Calculated properties

[PBE0-D3(BJ)] gaseous Pt(Me-amd)2, Me-amd: N,N'-dimethylacetamidinato: central-atom-to-ligand Pt-N distance = 2.031 Å, intrinsic atomic orbital charge on the central Pt = 0.61 e, q_Bader(Pt), central atom = 0.72 e
[PBE0-D3(BJ)] gaseous Pt(triaz)2, triaz: 1,3-diisopropyltriazenido: central-atom-to-ligand Pt-N distance = 2.026 Å, intrinsic atomic orbital charge on the central Pt = 0.60 e, q_Bader(Pt), central atom = 0.77 e